Formula, System, Functional, "ν_min(F) (lowest of 3 modes, fixed host) [cm^-1]", Vibrational wavenumber of F in the frozen host (intermediate mode of three) [cm^-1], Vibrational wavenumber of F in the frozen host (highest of its three modes) [cm^-1]
F adsorbed on Si/Ti-terminated TiSi(210), "axes b < c < a, the most weakly bound atom of an adsorbed layer of 5.1 F atoms/nm² (5 per cell), with the others left on the surface, most stable site", rev-vdW-DF2, 109, 150, 553